DFT results

Within r2SCAN+D3(BJ), a neutral Pd-on-Cd antisite in CaPdCd [Pnma] (24-atom cell) is found to have an electronic density of states near the Fermi level (within about 0.4 eV) of 0.379 states/eV per atom. Within r2SCAN+SOC, a tantalum dopant on a niobium site (12-fold site) in Nb₅Se₄ [I4/m] (on 1 of 15 sublattice sites) (remark: doubtful: the average over energy may be far from the value at the Fermi level itself, and can even change the other way) is found to have an electronic density of states near the Fermi level (within about 0.4 eV) of 0.526 states/eV per atom. Within HSE12s, Pd7ZnAs2Te2 [I4/mmm] is found to have an electronic density of states near the Fermi level (within about 0.4 eV) of 0.308 states/eV per atom. In experiments on PtCo (CuAuI type, P4/mmm), the ordered moment is 1.6 μB (for Co, atomically ordered). Within WC, PtCo [P-1] is found to have an electronic density of states near the Fermi level (within about 0.4 eV) of 1.120 states/eV per atom, a spin polarisation of the electronic states near the Fermi level of -55.11 % and a maximum site-projected spin moment of 1.835 μB. AlPt₃Y₂Si₄ [P-4m2] was studied in HSE12s (remark: doubtful), where its electronic density of states near the Fermi level (within about 0.4 eV) equals 0.221 states/eV per atom. A zirconium dopant on a hafnium site in AlFe₃Hf₂ [P6₃/mmc] (on 1 of 12 sublattice sites) was studied in v2-sregTM, where its electronic density of states near the Fermi level (within about 0.4 eV) equals 0.594 states/eV per atom, its spin polarisation of the electronic states near the Fermi level equals 7.48 %, its net spin magnetization integrated over the cell equals 21.49 μB and its maximum site-projected spin moment equals 1.557 μB. Within DFT-r2SCAN, the neutral silver vacancy in BiAg₂SrF₈ [P-1] (36-atom host supercell) (remark: doubtful: the average over energy may be far from the value at the Fermi level itself, and can even change the other way) is found to have an electronic density of states near the Fermi level (within about 0.4 eV) of 0.406 states/eV per atom. Within DFT-PBEsol, AgZnGa [P3m1] (remark: doubtful) is found to have an electronic density of states near the Fermi level (within about 0.4 eV) of 0.333 states/eV per atom.